r²SCAN+U shifted to the HSE06 gap predicts that NiCo2Mn3(PO4)6 (P1) has a long-wavelength refractive index of 2.04, a high-frequency dielectric constant ε$_∞$ of 4.14, a real refractive index (589 nm) of 2.25, a birefringence in the long-wavelength limit of 0.044, a birefringence Δn at 589 nm of 0.112 and an absorption threshold for vertical transitions at α = 1 μm⁻¹ of 2.20 eV.

r²SCAN+rVV10 gives C12H8CuN5S2 (P-1) a ratio of bulk modulus to shear modulus of 2.42, a longitudinal elastic wave velocity (v$_l$) of 3.40 km/s, a S-wave velocity V$_S$ of 1.75 km/s, an average speed of sound of 1.96 km/s, a Debye temperature of 259 K and a minimum phonon thermal conductivity of 0.76 W/(m·K).

r²SCAN+rVV10 gives triclinic C$_9$H$_{14}$N$_3$O$_{10}$S$_3$Tb (P-1, #2) a per-atom electron population of the occupied C(2p) states of 2.2, an occupied C 2p band centre relative to the VBM of -5.41 eV, a per-atom electron population of the occupied O(2p) states of 4.8, an occupied O 2p band centre relative to the VBM of -3.63 eV, a per-atom electron population of the occupied S(3p) states of 3.8 and an occupied S 3p band centre relative to the VBM of -2.38 eV.

r²SCAN predicts that tetragonal Au$_2$GaGeSr (P4/nmm, #129) has a G of 29.4 GPa, a Young's modulus of 78.6 GPa, a Poisson's ratio of 0.34, a ρ of 9.73 g/cm^3, a K of 80.3 GPa and a universal elastic anisotropy index of 0.56.